Calculated properties

Compound; Symmetry; Case; Method; Remark; Result
Cu₂O(100) with 5.6 bridging OH/nm² (model of native copper oxide); -; reaction O-H* + Ru(EtCp)(dmpd) → O-Ru(EtCp)* + Hdmpd (Ru(EtCp)(dmpd) = (2,4-dimethylpentadienyl)(ethylcyclopentadienyl)ruthenium), surface cell area 1.43 nm²; rev-vdW-DF2//r2SCAN+rVV10; not checked against measurements; "reaction energy to the adsorbed products, relative to the separated reactants -0.17 eV; overall energy change of reaction from isolated reactants to isolated products 0.58 eV; desorption energy of the gaseous by-product 0.75 eV"
reaction Ru(C2H5)Cp(CO)2(g) + 7/2 N2H4(g) → Ru(s) + 7 HCN(g) + 2 CO(g) + 17/2 H2(g); -; -; ωB97M(2) with measured sublimation enthalpies; the same calculation in ωB97M-V missed its lab check; reaction enthalpy at 298 K 6.74 eV
Al; Fm3̄m, cubic; point defect Ag_Al; r2SCAN meta-GGA; the same calculation in PBEsol missed its lab check; isotropic elastic dipole (positive for lattice expansion) 1.0 eV
*CH₃NC + *O → *CH₂NC + *OH on Mo(111); -; -; RPBE//rev-vdW-DF2; not checked against measurements; ΔE_rxn (species adsorbed separately) 0.46 eV